First-principles data

4H-silicon carbide, vanadium-on-silicon substitution next to a chlorine-on-carbon substitution, 4H polytype, charge 0, spin 1, on the quasi-cubic site of C and the quasi-cubic site of Si, about Cs symmetry, nucleus: V with 4 C at 1.98 to 2.46 Å and 1 Cl at 2.35 Å, part of the defect and with the most spin by PBEsol on HSE06 geometries (remark: not checked against measurements) -> ⁵¹V nuclear quadrupole coupling constant (NQCC) -5.56 MHz